First-principles data

| compound | space group | theory | result |
|---|---|---|---|
| SrMgCu2Zn2 | P-3m1 | DFT-r2SCAN | energy of formation -0.17 eV/atom |
| Cu2ScCaSi2 | P-3m1, No. 164 | MACE-MPA-0 (machine-learned potential) | volume 17.9 Å³/atom |